DFT (r2SCAN) predicts that Li₃Cd₃Sn intermetallic (R3̄m) has a bulk modulus B of 44 GPa.
DFT (r2SCAN) predicts that the (112) surface of Ti2CuSi2 (C2/m) has a surface energy γ of 1.88 J/m2.
DFT (r2SCAN) predicts that the (210) surface of Pt2MnSi (Pnma) (remark: perhaps lowered by a distortion) has a surface energy γ of 1.49 J/m2.
r2SCAN+rVV10 predicts that thallium silver niobium sulfide (Tl₂AgNbS₄) (Fddd) has an E_f of -0.69 eV/atom.
DFT (r2SCAN) predicts that Mg₂IrGa₃ intermetallic (P6₃/mmc) has an E_f of -0.41 eV/atom.
DFT (r2SCAN) predicts that the (100) facet of hafnium germanide (Hf₃Ge₂) (P4/mbm) has a r2SCAN E_ads(H₂O, molecular) of -1.13 eV.
DFT (r2SCAN) gives ordered Hf₀.₅Ti₂.₅C₂(110) (C2/m) a work function φ of 3.66 eV.
DFT (r2SCAN) predicts that Ta2CCl2 (P-3m1) has a ρ of 8.39 g/cm^3, a cohesive energy (E_coh) of 6.31 eV/atom and a density of states at the Fermi level of 0.258 per eV per atom.
RPBE gives Cu3AsTe4 (I-42m) (remark: relaxed again to a volume 9% larger than its try's) a RPBE adsorption energy of CO of -0.59 eV.
DFT (r2SCAN) gives the (210) facet of zirconium germanide (ZrGe) (Pnma) a work function φ of 4.12 eV.
r2SCAN+rVV10 predicts that Sr₂NiZn intermetallic (R3m) has a shear modulus μ of 11 GPa and an E of 28 GPa.
the RPA on formation and cohesion (on r2SCAN's orbitals) predicts that Sc3TaN4 (Cmmm) has a RPA energy of formation ΔEf of -1.88 eV/atom and a RPA cohesive energy of 6.75 eV/atom.
band alignment (HSE06, as a correction to r2SCAN+rVV10) predicts that orthorhombic ZnAs(001) (remark: about 0.4 eV more on a face of like energy) has a band-edge margin for hydrogen production at pH 7 with the HSE06 hybrid functional of 0.13 eV.
DFT (r2SCAN) gives rubidium palladium oxide (RbPd₃O₆) (C2/m) a computed Eg of 0.58 eV.
DFT (r2SCAN) gives the (001) facet of WRh intermetallic (Pmma) a r2SCAN E_ads(N₂, molecular) of -0.43 eV.
DFT (r2SCAN) predicts that a nitrogen interstitial (Nᵢ) in barium niobium oxide (BaNb₇O₉) (P4/mmm) has an Eb of one added N atom of 1.17 eV, a relaxation volume of one N interstitial of 5.3 Å³ and a Δμ_tot of the cell upon incorporation of a single N atom of 0.41 Bohr magnetons.
DFT (r2SCAN) gives yttrium iridium germanide (Y₂Ir₂Ge) (C2/c) a bulk modulus B of 126 GPa.
r2SCAN+rVV10 gives the (001) facet of potassium lithium sulfide (KLiS) (P4/nmm) an ionization potential (IP) of 2.84 eV.
DFT (r2SCAN) predicts that Mn2Pt5Ga (Pbam) has a ρ of 16.14 g/cm^3, an energy above the convex hull of competing phases of -27 meV atom⁻¹, a cohesive energy (E_coh) of 5.37 eV/atom and a density of states at the Fermi level of 0.36 per eV per atom.
hybrid DFT (HSE06) gives In3GaSb4 (I-42m) a computed Eg of 0.43 eV.
DFT (r2SCAN) predicts that strontium palladium oxide (Sr₄PdO₆) (R3̄c) has a net spin moment of 0.00 μB/atom.
TDDFT on the F centre (PBE0, in an embedded cluster) gives SrCa3O4 (Pm-3m) a mean F-center absorption energy (TDDFT) of 3.65 eV, a lowest F-center absorption energy (TDDFT) of 3.65 eV and a F-center band splitting (TDDFT) of 0.00 eV.
DFT (r2SCAN) predicts that Sr3Ag4Ge4 (Immm) has an E_f of -0.42 eV/atom.
hybrid DFT (HSE06) gives lanthanum copper selenide (LaCuSe₂) (P2₁/c) a computed direct band gap of 1.73 eV and a computed band gap including spin-orbit coupling of 1.66 eV.
hybrid DFT (HSE06) predicts that Ga₃In₂P₃S₃ (Cm) has a computed Eg of 1.91 eV.
Measurements on AgGaTe2 (I-42d) find a band gap of 1.31 eV (chalcopyrite, 300 K, direct). G0W0 from r2SCAN gives AgGaTe2 (I-42d) a quasi-particle gap from single-shot GW of 1.42 eV.
r2SCAN+rVV10 gives a bromine interstitial (Brᵢ) in tin telluride (Sn₅Te₇) (C2/m) (remark: for that concentration alone, with the framework broken) an Eb of one added Br atom of 0.09 eV.
DFT (r2SCAN) predicts that PdGa₂ intermetallic (Fm3̄m) has an E_f of -0.44 eV/atom.
r2SCAN+rVV10 predicts that the (201) surface of NiOsSb4 (C2/m) (no spin) has a work function φ of 4.41 eV.
In the lab, AlOs (Pm-3m) shows a band gap of 0 eV (a metal, no gap). r2SCAN+rVV10 gives CsCl-type AlOs a computed Eg of 0.00 eV.
r2SCAN+rVV10 gives the (310) facet of indium gallium nitride (InGa₂N₃) (Cmc2₁) (remark: about 0.4 eV more on a face of like energy) an E_vac − E_CBM (semilocal DFT) of 4.36 eV and a semilocal IP of 5.75 eV.
Experimentally, Ga2O3 (C2/m) has a smallest direct gap of 4.9 eV (β, ARPES) and a band gap of 4.8 eV (β, 298 K). hybrid DFT (HSE06) predicts that monoclinic Ga₂O₃ has a computed direct band gap of 4.26 eV and a computed band gap including spin-orbit coupling of 4.24 eV.